Simulation summary

* Li2GaAlO4 (C2221), +2% biaxial strain in the (001) plane, other dimensions held: GGA-PBE mh* (harmonic average over directions) 2.801 mₑ, energy difference ΔE with respect to the unstrained lattice 4.716 meV atom⁻¹, mean in-plane stress (negative in compression) 3.668 GPa
* NaLiAs₂Se₄ (Cm), ε_[010] = +2%, uniaxial: GGA-PBEsol mh* (harmonic average over directions) 0.640 mₑ, energy difference ΔE with respect to the unstrained lattice 2.365 meV atom⁻¹, uniaxial stress (+ tensile, − compressive) 1.736 GPa
* SnSi2O6 (C2), -1.6% biaxial strain in the (001) plane: GGA-PBE mh* (harmonic average over directions) 2.936 mₑ
* CdZnHf₄O₁₀ (Amm2): GGA-PBEsol (remark: doubtful) mh* (harmonic average over directions) 2.368 mₑ
* AgYO2 (R-3m): mBJ mh* (harmonic average over directions) 1.401 mₑ
* Hf₃SnO₈ (P4̄m2), pressure: 4 GPa: GGA-PBE (remark: doubtful) mh* (harmonic average over directions) 1.361 mₑ
* PbGeO₄ (I4₁md), cell parameters taken from PbSiO₄: GGA-PBE (remark: doubtful: the gap is so narrow that the bands may be inverted) mh* (harmonic average over directions) 1.480 mₑ
* Pb₂TiSnO₆ (I4mm), (001)-plane biaxial strain: -0.8%: GGA-PBEsol mh* (harmonic average over directions) 0.587 mₑ, energy difference ΔE with respect to the unstrained lattice 1.413 meV atom⁻¹, mean in-plane stress (negative in compression) -2.051 GPa
* CdHgBr₄ (C2/m), cell parameters taken from CdHgCl₄: GLLB-SC (remark: doubtful) mh* (harmonic average over directions) 0.811 mₑ
* K₂TaVO₆ (Fm3̄m): GGA-PBE (remark: doubtful) mh* (harmonic average over directions) 1.465 mₑ
* MgZnSc₄O₈ (F4̄3m): GGA-PBEsol mh* (harmonic average over directions) 1.073 mₑ
* GeC₅ (P3m1), under biaxial strain of +2.4% in the (0001) plane, other dimensions fixed: r²SCAN mh* (harmonic average over directions) 0.407 mₑ, energy difference ΔE with respect to the unstrained lattice 18.80 meV atom⁻¹, mean in-plane stress (negative in compression) 15.74 GPa
* InSbS3 (C2/m): TPSS mh* (harmonic average over directions) 0.698 mₑ
* HfSiC2 (R3m): GGA-PBE (remark: doubtful) mh* (harmonic average over directions) 1.145 mₑ
* Bi₂Te₂Se (R3m), ε = +1.6% along [11̄00], all other strain components zero: PBE+D3(BJ) mh* (harmonic average over directions) 0.109 mₑ, energy difference ΔE with respect to the unstrained lattice 1.918 meV atom⁻¹, uniaxial stress (+ tensile, − compressive) 1.202 GPa
* B₂NAs (P6̄m2): LDA mh* (harmonic average over directions) 0.085 mₑ
* PbSrHfSnO6 (Pmmm): r²SCAN (remark: doubtful) mh* (harmonic average over directions) 0.632 mₑ
* LuTaO4 (P2/c), -1.5% uniaxial strain along [100]: GGA-PBE (remark: doubtful) mh* (harmonic average over directions) 2.250 mₑ
* In₂AlP₂As (P3m1), (0001)-plane biaxial strain: -3%: r²SCAN mh* (harmonic average over directions) 0.217 mₑ
* InAlO3 (P63/mmc), -1.5% biaxial strain in the (0001) plane: GGA-PBE mh* (harmonic average over directions) 1.593 mₑ
* YGaO3 (P3m1): r²SCAN mh* (harmonic average over directions) 1.481 mₑ
* anatase-type ZrO₂ (I4₁/amd): GGA-PBEsol (remark: doubtful) mh* (harmonic average over directions) 1.182 mₑ
* HfSiO₄ (Cmmm): GGA-PBEsol mh* (harmonic average over directions) 1.646 mₑ
* Ga₃Sc₂AlPN₅ (P3), (112̄0)-plane biaxial strain: +1.5%: LDA mh* (harmonic average over directions) 0.657 mₑ